DFT results

Task: estimate the r2SCAN+D3(BJ)-ATM result for GaIn4N2Sb3 (space group R3m).
Answer: E_f 0.13 eV per atom

Q: What does r²SCAN give for Zn4Au3NiSr2 (space group Amm2)?
A: The E_f is -0.46 eV per atom.